Calculated properties

Crystal; Symmetry; Theory; Remark; Average of the 12 shortest interatomic distances from the Pd site [angstrom]
monoclinic Ag2Pd3Sn; C2/m, no. 12; r2SCAN; -; 2.870
monoclinic Ni3Pd2CuSn2; Pm, no. 6; r2SCAN; -; 2.715
monoclinic Pd6Pt; C2/m, no. 12; r2SCAN; -; 2.766
Mn4Fe8NiPd; C2; PBEsol; doubtful; 2.525